First-principles data

At the RPBE on r²SCAN+rVV10 geometries level, a short-circuited Mo(110)/wurtzite Al$_{0.67}$Sc$_{0.33}$N(0001)/Mo(110) capacitor (8 cation planes thick, ordered alloy with zigzag chains of the rarer cation, bcc Mo strained to fit the film, abrupt single-domain model, with Sc in place of all the outermost cations at its top interface, polarized toward the top interface) (remark: not checked against measurements) shows an internal electric field along the film normal (positive along the polarization) of 6.7 MV/cm.
According to PBEsol on r²SCAN+rVV10 geometries, a shorted MIM structure with ruthenium-terminated RuAl(001) plates and a (001)-oriented P4mm KNbO$_3$ insulator (16 cation planes thick, ending in NbO2 below and KO above, CsCl-type RuAl strained to fit the film, abrupt single-domain model, polarized toward the top interface) (remark: not checked against measurements; the electrode is strained by up to 5.8%; sensitive to the k-mesh; carriers spilled into the film in r2SCAN+rVV10, so barriers and fields reflect a pinned band edge, not the interface) has an internal electric field along the film normal (positive along the polarization) of -2.2 MV/cm.
According to LDA on r²SCAN+rVV10 geometries, a shorted capacitor of polar (Pca21) Hf0.5Zr0.5O2 (001) between RuAl(110) electrodes (8 cation planes thick, ordered alloy, CsCl-type RuAl strained to fit the film, abrupt single-domain model, polarization counted from cubic fluorite, with 1 O removed for each outermost cation at its top interface, polarized toward the top interface) (remark: not checked against measurements; a band edge may be pinned at the Fermi level) has an internal electric field along the film normal (positive along the polarization) of -5.1 MV/cm.
At the LDA on r²SCAN+rVV10 geometries level, a shorted capacitor of polar (Pca21) ZrO2 (001) between W(110) electrodes (8 cation planes thick, bcc W strained to fit the film, abrupt single-domain model, polarization counted from cubic fluorite, with 1/2 N added for each outermost cation at its top interface, polarized away from the top interface) (remark: not checked against measurements) shows an internal electric field along the film normal (positive along the polarization) of 2.0 MV/cm.
At the PBEsol on r²SCAN+rVV10 geometries level, ferroelectric orthorhombic (Pca2_1) Hf$_{0.5}$Zr$_{0.5}$O$_2$(001) sandwiched between short-circuited Mo(001) electrodes (8 cation planes thick, ordered alloy, bcc Mo strained to fit the film, abrupt single-domain model, polarization counted from cubic fluorite) (remark: not checked against measurements; the electrode is strained by up to 5.6%) shows an internal electric field along the film normal (positive along the polarization) of 2.3 MV/cm.
At the LDA on r²SCAN+rVV10 geometries level, a wurtzite Al$_{0.86}$B$_{0.14}$N(0001) thin film sandwiched between MoSi$_2$(110) electrodes under short-circuit conditions (8 cation planes thick, ordered alloy with zigzag chains of the rarer cation, tetragonal MoSi2 strained to fit the film, abrupt single-domain model) (remark: not checked against measurements; an electrode reconstructed) shows an internal electric field along the film normal (positive along the polarization) of -2.1 MV/cm.
At the r²SCAN+rVV10 level, a shorted capacitor of polar (Pca21) Hf0.5Zr0.5O2 (001) between W(110) electrodes (8 cation planes thick, ordered alloy, bcc W strained to fit the film, abrupt single-domain model, polarization counted from cubic fluorite, with 1/2 F added for each outermost cation at its top interface, polarized toward the top interface) (remark: not checked against measurements) shows an internal electric field along the film normal (positive along the polarization) of 3.2 MV/cm.
According to RPBE on r²SCAN+rVV10 geometries, a shorted thin-film capacitor of wurtzite-structured ZnO(0001) with V-terminated VN(111) as top and bottom electrodes (8 cation planes thick, rock-salt VN strained to fit the film, single domain) (remark: not checked against measurements; an electrode reconstructed; an interface reacted; carriers spilled into the film in r2SCAN+rVV10, so barriers and fields reflect a pinned band edge, not the interface) has an internal electric field along the film normal (positive along the polarization) of 5.9 MV/cm.
According to RPBE on r²SCAN+rVV10 geometries, a polar Pca2_1 Hf$_{0.5}$Zr$_{0.5}$O$_2$(001) slab between the N faces of two TiN(111) electrodes shorted together (8 cation planes thick, ordered alloy, rock-salt TiN strained to fit the film, abrupt single-domain model, polarization counted from cubic fluorite, with 1 O added for each outermost cation at its top interface, polarized toward the top interface) (remark: not checked against measurements; an electrode reconstructed) has an internal electric field along the film normal (positive along the polarization) of 1.0 MV/cm.
According to RPBE on r²SCAN+rVV10 geometries, a polar Pca2_1 Hf$_{0.5}$Zr$_{0.5}$O$_2$(001) slab between the O faces of two RuO$_2$(100) electrodes shorted together (8 cation planes thick, ordered alloy, rutile RuO2 strained to fit the film, abrupt single-domain model, polarization counted from cubic fluorite, with 1/2 O added and 1/2 H added for each outermost cation at its top interface, polarized away from the top interface) (remark: not checked against measurements; sensitive to spin; the film became distorted at an interface) has an internal electric field along the film normal (positive along the polarization) of -8.5 MV/cm.
At the TASK on r²SCAN+rVV10 geometries level, a polar tetragonal (P4mm) KNbO$_3$(001) slab between the (001) faces of two short-circuited iridium electrodes (16 cation planes thick, ending in NbO2 below and KO above, fcc Ir strained to fit the film, abrupt single-domain model, polarized toward the top interface, reached by spontaneous reversal from the opposite polarity) (remark: not checked against measurements; sensitive to the k-mesh; a band edge is near the Fermi level in r2SCAN+rVV10, so carriers may spill into the film) shows an internal electric field along the film normal (positive along the polarization) of -1.0 MV/cm.
According to TASK on r²SCAN+rVV10 geometries, a short-circuited Pt(111)/wurtzite Al$_{0.67}$Sc$_{0.33}$N(0001)/Pt(111) capacitor (8 cation planes thick, ordered alloy with zigzag chains of the rarer cation, fcc Pt strained to fit the film, abrupt single-domain model, with Ta in place of the metal of the electrode's first plane at its top interface, polarized toward the top interface) (remark: not checked against measurements; an electrode reconstructed) has an internal electric field along the film normal (positive along the polarization) of -0.9 MV/cm.